DFT results

| Formula | Symmetry | Functional | max. atomic spin moment ms [Bohr magnetons] |
|---|---|---|---|
| Li2MnF6 | P42/mnm | PBE+U | 2.925 |